Computed values

Cr2CoB2 (space group Immm) was studied in r2SCAN, where its net magnetic moment μ equals 0.0 μB per atom.
YbMn2AsN (space group Cmcm) was studied in r2SCAN, where its net magnetic moment μ equals 0.0 μB per atom.
KGd3O2NI3 (space group C2/m) was studied in HSEsol, where its net magnetic moment μ equals 0.0 μB per atom.
ordered BaGe1.5Si0.5 (space group Imm2) was studied in r²SCAN+rVV10, where its net magnetic moment μ equals 0.0 μB per atom.
Li17Si12 (space group I-43m) was studied in r2SCAN, where its net magnetic moment μ equals 0.0 μB per atom.
Within r²SCAN+rVV10, Cs5Cd4As2Te2I3 (space group P4/mmm) is found to have a net magnetic moment μ of 0.0 μB per atom.
LiPa3O8 (space group I4/mmm) was studied in B3LYP, where its net magnetic moment μ equals 0.0 μB per atom.
Ti2Au2N (space group P-3m1) was studied in r2SCAN (remark: the magnetic order is undecided), where its net magnetic moment μ equals 0.0 μB per atom.
ThZr2CTe (space group Cmcm) was studied in r2SCAN, where its net magnetic moment μ equals 0.0 μB per atom.
AcNi5 (space group P6/mmm) was studied in r2SCAN, where its net magnetic moment μ equals 0.3 μB per atom.
Mo19Si5B16 (space group Pmm2) was studied in r2SCAN, where its net magnetic moment μ equals 0.0 μB per atom.
Ba2ZnNiO5 (space group P-62m) was studied in r²SCAN+U, where its net magnetic moment μ equals 0.0 μB per atom.